Computed values

When PbEu<sub>2</sub>SnTe<sub>4</sub> in P4/mmm, no. 123 is calculated with r2SCAN+rVV10, the mean Bader charge (Pb) is 0.74 e, the mean Bader charge (Eu) is 1.42 e, the mean Bader charge (Sn) is 0.70 e and the mean Bader charge (Te) is -1.07 e.
We ran r2SCAN on Ti<sub>4</sub>SiC<sub>2</sub> in Cmcm, no. 63 and found that its mean Bader charge (Ti) is 1.43 e, its mean Bader charge (Si) is -1.67 e and its mean Bader charge (C) is -2.03 e.
When CdSn2F6 in P-1 is calculated with r2SCAN+rVV10, the mean Bader charge (Cd) is 1.55 e, the mean Bader charge (Sn) is 1.57 e and the mean Bader charge (F) is -0.78 e.
When Ca2Zn2Ge in C2/m is calculated with r2SCAN, the mean Bader charge (Ca) is 1.34 e, the mean Bader charge (Zn) is -0.68 e and the mean Bader charge (Ge) is -1.32 e.
We ran r2SCAN on Ba<sub>3</sub>Mg<sub>9</sub>Zn<sub>2</sub> in Immm, no. 71 and found that its mean Bader charge (Ba) is 1.07 e, its mean Bader charge (Mg) is 0.27 e and its mean Bader charge (Zn) is -2.82 e.
When Ba<sub>2</sub>MgS<sub>3</sub> in Pnma, no. 62 is calculated with r2SCAN+rVV10, the mean Bader charge (Ba) is 1.47 e, the mean Bader charge (Mg) is 1.66 e and the mean Bader charge (S) is -1.53 e.
We ran r2SCAN on Ba<sub>3</sub>Ag<sub>2</sub>In<sub>9</sub> in Immm, no. 71 and found that its mean Bader charge (Ba) is 1.19 e, its mean Bader charge (Ag) is -0.41 e and its mean Bader charge (In) is -0.31 e.
We ran r2SCAN on CsAtF2 in R-3m and found that its mean Bader charge (Cs) is 0.93 e, its mean Bader charge (At) is 0.59 e and its mean Bader charge (F) is -0.76 e.
When Au<sub>6</sub>Al<sub>2</sub>Ge in C2/m, no. 12 is calculated with r2SCAN, the mean Bader charge (Au) is -0.74 e, the mean Bader charge (Al) is 1.95 e and the mean Bader charge (Ge) is 0.52 e.
We ran r2SCAN+rVV10 on NaInGe2Cl8 in P-1 and found that its mean Bader charge (Na) is 0.89 e, its mean Bader charge (In) is 1.74 e, its mean Bader charge (Ge) is 1.19 e and its mean Bader charge (Cl) is -0.63 e.
We ran r2SCAN+rVV10 on Tl<sub>2</sub>InCl<sub>5</sub> in C2/c, no. 15 and found that its mean Bader charge (Tl) is 0.77 e, its mean Bader charge (In) is 1.75 e and its mean Bader charge (Cl) is -0.66 e.
When Cu2PdSnSe4 in I-42m is calculated with r2SCAN, the mean Bader charge (Cu) is 0.45 e, the mean Bader charge (Pd) is 0.12 e, the mean Bader charge (Sn) is 1.14 e and the mean Bader charge (Se) is -0.54 e.
When Rb<sub>2</sub>KRhF<sub>6</sub> in I4/m, no. 87 is calculated with r2SCAN, the mean Bader charge (Rb) is 0.92 e, the mean Bader charge (K) is 0.89 e, the mean Bader charge (Rh) is 1.65 e and the mean Bader charge (F) is -0.73 e.
When Eu(BF<sub>4</sub>)Cl in Pmn2<sub>1</sub>, no. 31 is calculated with r2SCAN, the mean Bader charge (Eu) is 1.69 e, the mean Bader charge (B) is 2.52 e, the mean Bader charge (Cl) is -0.78 e and the mean Bader charge (F) is -0.86 e.
We ran r2SCAN on CaIrPtSi2 in I-4m2 and found that its mean Bader charge (Ca) is 1.40 e, its mean Bader charge (Ir) is -1.38 e, its mean Bader charge (Pt) is -1.36 e and its mean Bader charge (Si) is 0.67 e.
When Mg<sub>8</sub>Mn in I4/mmm, no. 139 is calculated with r2SCAN, the mean Bader charge (Mg) is 0.50 e and the mean Bader charge (Mn) is -4.02 e.